Calculated properties

DFT-PBEsol run on tetragonal ordered Mg0.5Zn0.5S (I-42d, tetragonal) finished: ε_s = 8
DFT-PBEsol run on tetragonal HfThCl8 (I-4m2, tetragonal), +0.5% biaxial strain in the (110) plane finished: ε_s = 13
r2SCAN+D3(BJ) run on trigonal RbGaSbH (P3m1, trigonal) (remark: doubtful) finished: ε_s = 11
DFT-PBEsol run on rhombohedral ordered Cd0.25Zn0.75Te (R3m, rhombohedral), +1.5% uniaxial strain along [11-20] (remark: doubtful) finished: ε_s = 12
DFT-PBEsol run on hexagonal LaCO3F (P-62m, hexagonal), +2.4% shear strain between [0001] and [11-20] finished: ε_s = 14
DFT-PBEsol run on LuRhF6 (R-3) finished: ε_s = 6
r2SCAN+D3(BJ) run on tetragonal CsLiZnTe2 (I-4m2, tetragonal) finished: ε_s = 10
DFT-r2SCAN run on Ba3Zr2PbO9 (P-3m1), -0.75% biaxial strain in the (0001) plane finished: ε_s = 39